First-principles data

We ran PET-OMat-S+D3(BJ) (machine-learned potential) on BeHgZn2Te4 (space group Pmm2, no. 25) (Pmm2 atomic arrangement with 29% mixed pairs) and found that its mean atomic volume is 28.0 Å³ per atom. When geikielite (magnesium titanium trioxide) (at a pressure of 2.5 GPa) is calculated with GLLB-SC (remark: doubtful), the electron effective mass m* is 4.51 mₑ.